DFT results

gallium(III) nitride, native N interstitial ($\mathrm{N_{i}}$), charge +2, spin 1/2, about C1 symmetry, nucleus: Ga with 4 N at 1.87 to 2.12 Å, 2.12 Å from the atom with the most spin
functional: HSE06 hybrid DFT
remark: the isotropic part lacks core polarization
isotropic hyperfine parameter a(⁶⁹Ga): -7.99 MHz
⁶⁹Ga anisotropic hyperfine parameter b (A∥ = a + 2b): 2.02 MHz